First-principles data

Calculations on the (100) surface of ZrTiSn (I4/mmm) (7.9 Å film) with HSE06 hybrid DFT (remark: doubtful) yield an E_vac − E_F of 4.12 eV.
With optB88-vdW, we obtain for Ag₂Pt₃(001) (I4/mmm) (10.1 Å slab) an E_vac − E_F of 4.69 eV.
Calculations on Al₃CuPd₂(101) (P4/mmm) (8.6 Å slab) with GGA-PBEsol yield an E_vac − E_F of 4.51 eV.
Calculations on Ir₂BaBAs(100) (I4mm) (11.9 Å slab) with r2SCAN meta-GGA yield an E_vac − E_F of 3.65 eV.
Calculations on ZnRhIrSi(110) (F-43m) (6.3 Å slab) with r2SCAN+D3(BJ)+SOC yield an E_vac − E_F of 5.01 eV.
Calculations on RuTaO₄(100) (I4₁md) (10.2 Å slab) with r2SCAN meta-GGA yield an E_vac − E_F of 5.31 eV.
With r2SCAN meta-GGA, we obtain for a (100)-cut slab of AuNb₂ (thickness ≈ 8 Å, W substituted for the outermost Nb) an E_vac − E_F of 4.27 eV.
Calculations on Bi₂Au₃Mg₈(010) (Cmmm) (14.6 Å slab) with GGA-PBEsol yield an E_vac − E_F of 4.36 eV.